- the reactant complex of the gas-phase ligand exchange BHCl2 + BH3 → BH2Cl + BH2Cl, singlet: ωB97X-D3(BJ) boron–chlorine distance for the bond that the reaction cleaves 1.77 Å, MBO(B–Cl) for the bond broken during the reaction 1.29, boron–hydrogen distance for the bond that the reaction cleaves 1.30 Å, MBO(B–H) for the bond broken during the reaction 0.49, d(B–H) for the bond formed by the reaction 1.35 Å, B-H Mayer bond order (bond formed by the reaction) 0.45
- intermediate in the gas-phase exchange of ligands between ReCl5 and BH3 to give ReHCl4 and BH2Cl, triplet spin state, new bonds formed and old bonds not yet broken: ωB97X-D3(BJ) d(B–Cl) for the bond formed by the reaction 1.92 Å, B-Cl Mayer bond order (bond formed by the reaction) 0.81